Crystal	System	Theory	Remark	Result
the reaction Al(EtCp)* → Al* + (EtCp)* on Al/Ru-terminated RuAl(110)	-	RPBE//rev-vdW-DF2	the barrier may be too low, as DFT didn't follow the whole path; DFT didn't follow the whole path	activation barrier from the adsorbed reactant 1.03 eV; energy of the transition state relative to the gas-phase reactant -1.06 eV
the reaction H2O* → OH* + H* on Mo(110) precovered with 4.5 N(CH3)2 per nm²	1.12 nm² cell	r2SCAN+rVV10//rev-vdW-DF2	the same calculation in rev-vdW-DF2 missed its lab check on clean surfaces' barriers; the layer rearranges into a higher form than its reference, and a lower one may exist	activation barrier from the adsorbed reactant 0.41 eV; reverse activation barrier from the separately adsorbed products 2.13 eV
reaction Ru(EtCp)(dmpd)* → Ru(dmpd)* + (EtCp)* on Ru(10-15) precovered with 5.9 O per nm²	1.69 nm² cell, dmpd: 2,4-dimethylpentadienyl	rev-vdW-DF2	this method missed its lab check on clean surfaces' barriers; the layer rearranges into a higher form than its reference, and a lower one may exist; the barrier may be far too high, as the path may not begin at the reactant's lowest pose; the search may have missed a lower arrangement of the layer	activation barrier from the adsorbed reactant 2.46 eV
decomposition of SiH3CH3* to SiH2CH3* + H* over silicon-terminated CoSi2(111) with preadsorbed cobalt (5.4 atoms/nm²)	1.12 nm² cell	r2SCAN+rVV10//rev-vdW-DF2	the same calculation in rev-vdW-DF2 missed its lab check on clean surfaces' barriers; may include the slab's own magnetism; an adsorbed state may be short-lived; it may split as it lands; the saddle has no imaginary mode on a rigid slab; the top lies below the separated reactants or products	activation barrier from the adsorbed reactant -0.04 eV